First-principles data

At the r²SCAN molecular dynamics level, one impact of a neutral 25 eV Ar atom on free monolayer of h-BN (incident along the normal, aimed at a point 0.1 Å from the middle of the widest gap between the top atoms, on a line that passes 1.35 Å from N at the top and 1.38 Å from B at the top, slab at 0 K, at the moment of the greatest force on the projectile) (remark: one trajectory, not a mean) shows a force on the projectile of 24.1 eV/Å, a distance from the projectile to the nearest B atom of 1.89 Å, a depth of the projectile (below the host's highest atom, negative above it) of -1.15 Å and a kinetic energy of the projectile of 9.16 eV. According to r²SCAN molecular dynamics, one impact of a neutral 25 eV Ar atom on α-cristobalite SiO<sub>2</sub> (101) with 4.9 Q3 silanols/nm², after 4.9 HCl/nm² was added (incident along the normal, aimed at a point 0.1 Å from the highest Si atom, on a line that passes 1.42 Å from Cl 2.3 Å above the top and 0.07 Å from H 0.8 Å above the top, slab at 0 K, at the moment of the greatest force on the projectile) (remark: one trajectory, not a mean) has a force on the projectile of 17.1 eV/Å, a distance from the projectile to the nearest Cl atom of 1.96 Å and a depth of the projectile (below the host's highest atom, negative above it) of -3.28 Å. At the r²SCAN molecular dynamics level, one impact of a neutral 50 eV Ar atom on pristine (100) facet of TiN (incident along the normal, aimed at a point 0.1 Å from the middle of the widest gap between the top atoms, on a line that passes 1.40 Å from N at the top and 1.58 Å from N at the top, slab at 0 K, at the moment of the greatest force on the projectile) (remark: one trajectory, not a mean) shows a force on the projectile of 27.5 eV/Å, a distance from the projectile to the nearest Ti atom of 1.69 Å, a depth of the projectile (below the host's highest atom, negative above it) of -0.59 Å and a kinetic energy of the projectile of 25.15 eV. At the r²SCAN molecular dynamics level, one impact of a neutral 25 eV Ar atom on β-Si<sub>3</sub>N<sub>4</sub>(0001) with surface densities of 6.0 nm⁻² for OH and 6.0 nm⁻² for NH (incident along the normal, on a line that passes 1.51 Å from H 1.1 Å above the top and 0.44 Å from H 0.5 Å above the top, slab at 0 K, at the moment of the greatest force on the projectile) (remark: one trajectory, not a mean) shows a force on the projectile of 20.3 eV/Å, a distance from the projectile to the nearest N atom of 1.78 Å, a depth of the projectile (below the host's highest atom, negative above it) of -1.24 Å and a kinetic energy of the projectile of 10.76 eV. At the r²SCAN molecular dynamics level, one impact of a neutral 35 eV Ar atom on initially bare Si(100), with buckled dimers (p(2×2)), after adding 10.2 Cl per nm² (incident along the normal, on a line that passes 1.55 Å from Cl 0.7 Å below the top and 1.81 Å from Cl 1.9 Å below the top, slab at 0 K, at the moment of the greatest force on the projectile) (remark: one trajectory, not a mean) shows a force on the projectile of 19.2 eV/Å, a distance from the projectile to the nearest Cl atom of 1.84 Å, a depth of the projectile (below the host's highest atom, negative above it) of 1.38 Å and a kinetic energy of the projectile of 17.75 eV. According to r²SCAN molecular dynamics, one impact of a neutral 25 eV Ar atom on bare non-crystalline Al<sub>2</sub>O<sub>3</sub> (incident along the normal, on a line that passes 0.79 Å from O 0.6 Å below the top and 0.88 Å from Al 1.2 Å below the top, slab at 0 K, at the moment of the greatest force on the projectile) (remark: one trajectory, not a mean; a learned potential made the glass) has a force on the projectile of 28.3 eV/Å, a distance from the projectile to the nearest Al atom of 1.62 Å, a depth of the projectile (below the host's highest atom, negative above it) of -0.14 Å and a kinetic energy of the projectile of 4.54 eV. According to r²SCAN molecular dynamics, one impact of a neutral 25 eV C atom on bare (-111)-oriented monoclinic HfO<sub>2</sub> surface (incident along the normal, aimed at a point 0.1 Å from the highest Hf atom, on a line that passes 1.69 Å from O at the top and 0.10 Å from Hf 0.9 Å below the top, slab at 0 K, at the moment of the greatest force on the projectile) (remark: one trajectory, not a mean) has a force on the projectile of 86.8 eV/Å, a distance from the projectile to the nearest Hf atom of 1.20 Å, a depth of the projectile (below the host's highest atom, negative above it) of -0.26 Å and a kinetic energy of the projectile of 1.11 eV. At the r²SCAN molecular dynamics level, one impact of a neutral 15 eV Ar atom on O/Mo(110) (2×1), θ = 0.5 ML, threefold-hollow adsorption (incident along the normal, aimed at a point 0.1 Å from the highest atom, which is O, on a line that passes 0.10 Å from O 1.1 Å above the top and 1.65 Å from Mo at the top, slab at 0 K, at the moment of the greatest force on the projectile) (remark: one trajectory, not a mean) shows a force on the projectile of 17.0 eV/Å, a distance from the projectile to the nearest O atom of 1.73 Å, a depth of the projectile (below the host's highest atom, negative above it) of -2.42 Å and a kinetic energy of the projectile of 4.37 eV.